First-principles data

HISS run on O vacancy–F complex near the amorphous Al2O3/bixbyite In2O3(001) interface, in the amorphous Al2O3, 1.9 Å away from interface 1 (remark: one site in one model; shallow levels aren't counted) finished: stable charge state across the band gap of bixbyite In2O3 = 1 e